[r2SCAN] amorphous In-Ga-Zn-O (In:Ga:Zn = 1:4:1), O atom (bonded to 1 In and 2 Ga at 1.86 to 2.14 Å), pristine structure from quench run 6 (remark: such values missed their lab check; a learned potential made the glass): ¹⁷O quadrupole coupling constant (C_Q) = 5.69 MHz, asymmetry η_Q of the quadrupole coupling tensor = 0.34
[one-shot HSE06 on r2SCAN+rVV10 orbitals and geometries] freestanding ZrO2 membrane with (101) faces and 6 cation layers, derived from the tetragonal P42/nmc polymorph, indexed to lattice parameters 3.6, 3.6 and 5.2 Å, clean slab, each 45 Å² surface cell containing 1 O vacancy and 2 Dy on outermost-layer Zr sites (remark: the same calculation in r2SCAN+rVV10 missed its lab check; the doped film is only metastable with the dopants in the middle): Dy segregation energy from the middle of the slab, negative values favourable = -0.504 eV per Dy
[HSE06] monoclinic ZrO2 [P21/c], Si on Zr's site next to Ti on Zr's site, charge +1, spin 1/2, about C1 symmetry, nucleus: O with 3 Zr at 2.12 to 2.24 Å and 1 O at 2.14 Å, with the most spin (remark: a lower, rearranged state exists): integrated p spin density inside the atomic PAW sphere = 0.474 electrons
[BEEF-vdW on rescaled rev-vdW-DF2 geometries] one hydrogen atom incorporated in gamma-phase TiAl at the aluminum lattice site 2.7 Å below the (110) surface terminated by aluminum, indices of the four-atom cell, H sits at the side of the vacancy, whose formation is included (remark: the same calculation in rev-vdW-DF2 missed its lab check on pure metals): E_sub(H_Al), references ½ H2 gas and solid Al = 2.31 eV, segregation energy E_seg with respect to the same type of site at a depth of 5.5 Å (negative if this site is favoured) = 0.08 eV
[LAK on r2SCAN geometries] a-In-Ga-O (cation ratio In:Ga = 2:1), O atom (bonded to 1 In and 2 Ga; 3.09 Å from the defect) at interstitial H (charge -1; as H on metal; nearest metals Ga at 1.6 Å, In at 2.5 Å, In at 2.8 Å, In at 3.0 Å and Ga at 3.2 Å) (remark: such values missed their lab check; a learned potential made the glass; usually not the lowest form at this charge): ¹⁷O quadrupole coupling constant (C_Q) = 4.26 MHz
[HSE06 ΔSCF on r2SCAN+rVV10 geometries] OH-terminated amorphous InGaZnO4 (6.9 OH nm⁻²), In atom (bonded to 3 N, and to O of the surface) of intact adsorbed In(NMe2)3, 0.86 nm⁻² coverage (remark: its lab check passed, but had no case like this; one small patch, and a learned potential made the glass; the surface is metastable, as it has a lower form; its calibration, in a metal, may not carry over): E_B(In 3d5/2) (adsorbate-free surface E_vac = 0, calibrated to one experimental line) = 450.28 eV
[LC-ωPBE-D3(BJ)/SMD//B3LYP-D4] oxidative attack of aqueous H2O2, accompanied by the H3O⁺ ion, on the Ga–As bond of the Ga(OH)2(H2O)-AsH2 cluster representing GaAs, 1 mol dm⁻³ preassociated etchant, 3 further water molecules treated explicitly, oxidation in more than one elementary step (remark: this method missed its lab check; includes the metal's uptake of water; the metal may hold too few waters): activation free energy ΔG‡ from the isolated reactants to TS1 at 25 °C (H transfer with formation of the Ga-O bond) = 12.9 kJ/mol, G(intermediate) − G(separated reactants) at 25 °C (bond intact, new non-aqua ligand on the metal) = -34.6 kJ/mol, Gibbs energy of the second transition state relative to the separated reactants (Ga-O forms, As-O forms, Ga-As breaks, O-O breaks and 2 H transfers, 25 °C) = 93.0 kJ/mol
[rev-vdW-DF2//r2SCAN+rVV10] HfF4(100), ligand transfer F* + SiCl3(CH3) → Cl* + SiFCl2(CH3), which hands Cl to a top Hf atom (originally bonded to 6 F), 1.52 nm² cell (remark: not checked against measurements): E_ads before reaction (negative = bound) = -0.54 eV, ΔE_rxn (separated reactants → separated products) = -0.22 eV, reaction energy with products still adsorbed, relative to the separated reactants = -0.52 eV, desorption energy of the volatile product = 0.30 eV
[LAK on r2SCAN geometries] Sb-site-doped AlSb (F-43m) with 2.7×10²⁰ Si atoms per cm³ (1.56% of that sublattice), neutral dopant repeated periodically, cell clamped at the dopant-free r2SCAN+rVV10 lattice, SO coupling ignored (remark: not checked against measurements): hole Fermi energy (E_v − E_F) with the acceptors replaced by host atoms and their holes compensated by jellium = 0.115 eV
[r2SCAN+rVV10] single P atom adsorbed on Zn(0001): nearest Zn neighbor distance at the minimum-energy binding site = 2.27 Å, Δz from the clean surface's topmost atom, at the most stable binding site = 2.03 Å, Bader charge at the lowest-energy site = -0.67 e, Hirshfeld spin moment (absolute value) of the adsorbed atom at its global-minimum adsorption site = 0.00 Bohr magnetons, hcp versus fcc hollow energy difference, hcp minus fcc = -0.238 eV
[r2SCAN+rVV10] otherwise H-covered Si(111), band of the antisymmetric Ge-H stretch of GeH3 bonded to Si (4 modes per cell) at the reacting site after the step Ge2H6(g) → GeH3* + GeH3* (at two neighbouring top atoms (bare Si and bare Si)), 1.2 nm² cell (remark: not checked against measurements; the product may have lower forms): IR intensity per cell from the dynamic dipole normal to the surface = 1.6 km/mol
[optB88-vdW//rev-vdW-DF2] the reaction Ta(CH3O)5* → Ta(CH3O)4* + CH3O* on N-terminated ε-TaN(10-11) (remark: this method puts whole depositions too far uphill): ΔE_r (each adsorbed species calculated separately) = -1.33 eV
[r2SCAN+rVV10] wurtzite AlN with 8.33% Be and 8.33% Ge on the cation sublattice, zero stress, one Al40Be4Ge4N48 SQS supercell, coherent switching path through the planar layered-hexagonal structure: volume per cation site at the transition state = 19.28 Å3, (c/a)_TS = 1.298, calculated E_gap (at the transition state) = 2.9 eV
[HSE06 on r2SCAN geometries] a-Ga-Zn-O (cation ratio Ga:Zn = 1:1), H on metal at an O vacancy holding one H (charge -1; with two electrons trapped on metals) (remark: such values missed their lab check, which had only other elements; a learned potential made the glass; some sites may ionize in a larger cell; some sites aren't minima in HSE06; some sites include a lasting rearrangement of the glass): ²H NQCC magnitude abs(C_Q), averaged over the 11 sites where it is bonded to 1 Ga and 1 Zn = 0.068 MHz, magnitude of the ²H quadrupole coupling constant C_Q (e²qQ/h), mean of 8 sites bonded to 2 Zn = 0.072 MHz
[r2SCAN-D4//ωB97X-D3(BJ)] gas-phase ligand exchange between SiHBr3 and AlH3 to form SiH2Br2 and AlH2Br (remark: not checked against measurements): ΔH_rxn at 298 K = -78.2 kJ/mol
[LAK on r2SCAN geometries] a-In-Zn-O (cation ratio In:Zn = 5:1), O atom (bonded to 3 In and 1 Zn; 2.58 Å from the defect) at interstitial H (charge +1; as a hydroxyl; nearest metals In at 2.4 Å, In at 2.6 Å, Zn at 2.8 Å, In at 2.8 Å and In at 2.8 Å) (remark: such values missed their lab check; a learned potential made the glass): ¹⁷O quadrupole coupling constant (C_Q) = 2.80 MHz
[HISS] an O vacancy with added N near the interface of amorphous HfO2 on amorphous SiO2, 2.7 Å into the amorphous HfO2 from interface 1 (remark: one site in one model; includes a wider rearrangement of the stack; a lower structure may be missing; not checked against measurements): energy required to remove the N atom to a free atom, with the Fermi level at midgap of amorphous HfO2 = 3.22 eV
[PBEsol on HSE06 geometries] monoclinic HfO2 [No. 14], W-for-Hf substitution neighboring a C-for-O substitution, charge +1, spin 1/2, on the O site with 4 Hf at a mean 2.20 Å, about C1 symmetry, nucleus: C with 1 W at 1.91 Å and 3 Hf at 2.33 to 2.44 Å, part of the defect and with the most spin (remark: this charge is never the stable one): A_iso(¹³C) = 34.4 MHz, ¹³C anisotropic hyperfine parameter b (A∥ = a + 2b) = 49.6 MHz, net unpaired spin inside the atomic Voronoi polyhedron = 0.598 electrons
[HSE06 on r2SCAN geometries] a-Ga2O3, Ga atom (bonded to 5 O at 1.90 to 2.00 Å), pristine structure from quench run 6 (remark: such values missed their lab check; a learned potential made the glass): ⁷¹Ga QCC (C_Q) = 22.9 MHz
[r2SCAN+rVV10] α-AlF3(01-12) with one added AlF3 unit, reaction Al(CH3CN)2* + 3 F* → AlF3(CH3CN)2(g) at the added Al atom (originally bonded to 5 F), 1.92 nm² cell (remark: not checked against measurements; a state may be metastable): E_des of the etch product = 4.06 eV
[r2SCAN] SH added to a Si dangling bond backed by two N and one O, near the interface between Si4O5N2 and the (001) face of Si, 4.1 angstroms inside the Si4O5N2 (amorphous) from interface 1 (remark: one site in one model; the site was built around H, so may be tight; a lower structure may be missing; not checked against measurements): passivation reaction energy (negative if exothermic) exchanging atoms with orthorhombic S8 and H2 molecules (Fermi level at mid-gap of Si) = 0.22 eV, H2S passivation energy E_pass with 1/2 H2 evolved (E_F = E_v + E_g/2 of Si, exothermic if negative) = 0.50 eV
[r2SCAN] ordered Hf0.5Zr0.5O2 [No. 7], Ti-for-Hf substitution neighboring a Mg-for-Hf substitution, chemically ordered alloy, most stable configuration at every charge state (remark: not checked against measurements): lowest eigenvalue of the elastic dipole tensor in charge state -2, with the Fermi level at the VBM (positive for lattice expansion) = -4.8 eV, intermediate principal value of the elastic dipole tensor (positive = expansive) for charge state -2, Fermi level at the VBM = 0.4 eV, P_1 in the -2 charge state for E_F = E_v (elastic dipole principal values ordered P_1 ≥ P_2 ≥ P_3, positive for dilatation of the crystal) = 1.1 eV
[r2SCAN with HSE06 band edges] ferroelectric LiO3Ta [No. 161], Se-for-O substitution, chemical potentials referenced to the elemental phases (remark: not checked against measurements): defect formation energy at mid-gap = 5.71 eV, lowest-formation-energy charge state at midgap = 2 e
[ωB97X-D3(BJ)] the gas-phase protolysis MoO2(acac)2 + H2O2 → MoO2(acac)(OOH) + Hacac, Hacac: acetylacetone (enol), acac: acetylacetonate: interatomic distance R(Mo-O) of the newly created bond in the first product = 1.94 Å, Mayer bond order between the newly bonded Mo and O atoms in the first product = 1.07, Hirshfeld atomic charge of molybdenum in product 1 = 0.93 e, length of the new hydrogen–oxygen bond in the second reaction product = 1.01 Å, Mayer bond order of the new H-O bond in the second product = 0.86
[PBEsol on HSE06 geometries] α-Al2O3, F-for-O substitution neighboring a Ca-for-Al substitution, charge +2, spin 1, about C1 symmetry, nucleus: Al with 6 O at 1.80 to 2.04 Å, 6.44 Å from the atom with the most spin: ²⁷Al quadrupolar coupling constant = 5.27 MHz, net unpaired spin inside the atomic Voronoi polyhedron = -0.005 electrons
[r2SCAN on HSE06 geometries] α-quartz SiO2 [P3221], Ir on Si's site, charge -1, spin 1, about C2 symmetry, nucleus: Si with 4 O at 1.60 to 1.63 Å, 3.03 Å from the atom with the most spin, mean of 2 alike (remark: the isotropic part lacks core polarization): isotropic ²⁹Si hyperfine parameter A_iso = 0.31 MHz, anisotropic ²⁹Si hyperfine constant b (A∥ = a + 2b) = -0.83 MHz
[LDA] polar orthorhombic (Pca21) HfO2 with C on 3.12% of the anion sites and compensating vacancies on 3.12% of the O sites, stress-free, Hf32C2O60 cell, single domain, axis 1 the long one and 3 along the polarization as counted from fluorite (remark: not checked against measurements): stress-form piezoelectric constant (e33) = -1.43 C/m², stress-form piezoelectric constant (e31) = -1.05 C/m², stress-form piezoelectric constant (e32) = -1.15 C/m², stress-form piezoelectric constant (e15) = 0.05 C/m², stress-form piezoelectric constant (e24) = 0.73 C/m²
[harmonic transition-state theory on rev-vdW-DF2] the reaction SiCl4* → SiCl3* + Cl* on Si-terminated NiSi2(111) precovered with 13.0 Si per nm², 1.15 nm² cell (remark: this method missed its lab check on clean surfaces' barriers; the surface itself rearranges; the saddle is mainly another motion than the bond's breaking): base-10 logarithm of the per-site reverse rate constant in s⁻¹ at 300 °C and unit coverages = -0.7
[r2SCAN ΔSCF] 2H-S2W [No. 194], H interstitial neighboring a Mo-for-W substitution, 2H polytype, at the measured lattice, charge -1, atom: Mo with 6 S at 2.37 to 2.73 Å, part of the defect (remark: such values missed their lab check, which had only other elements): Mo 3d XPS chemical shift vs. Mo on the W site (q = 0) = -1.22 eV, Mo 3d BE shift due to initial-state effects, relative to the Mo-on-W defect at q = 0 = -1.09 eV, final-state contribution to the Mo 3d core-level shift relative to Mo on the W site in charge state 0 = -0.13 eV
[PBEsol ΔSCF on r2SCAN+rVV10 geometries] clean GaAs(110), surface As atom (bonded to 3 Ga, and to C of the adsorbate; 0.5 Å below the adsorbate-free surface's top heavy atom) beside intact adsorbed hexafluorobutadiene, 0.74 nm⁻² coverage (remark: its lab check passed, but had no case like this): As 3d5/2 CLS relative to the substrate component = 0.67 eV
[DD-PBE0 + transition-state theory with r2SCAN prefactors] H atom trapped in an O vacancy in amorphous In-Ga-Sn-Zn oxide (In:Ga:Sn:Zn = 2:1:1:2), average over sites (remark: a learned potential made the glass; not checked against measurements; in r2SCAN it would probably ionise first at some sites): log10 of the hop rate (s⁻¹) for the lowest-barrier jump of metal-bound H to form a hydroxyl, charge state +1, 100 °C = -3.6, log10 of the hop rate (s⁻¹) for the lowest-barrier jump of metal-bound H to form a hydroxyl, charge state +1, 250 °C = 1.1, log10 of the hop rate (s⁻¹) for the lowest-barrier jump of metal-bound H to form a hydroxyl, charge state +1, 400 °C = 3.8
[r2SCAN] MoSi2 [No. 139], (001) cleavage through a layer of interstitial H, C11b structure, 2.44 H per nm² or 1 per 4 primitive cells of the plane, charge-neutral cell, cleaved between atomic planes 1.33 Å apart, Si-terminated on both sides (remark: not checked against measurements): change in rigid work of separation per H atom relative to the pure crystal = -0.48 eV, σ_max of the rigid traction–separation curve = 35.3 GPa, relative shift of the maximum traction from the pure-crystal value = -0.1 %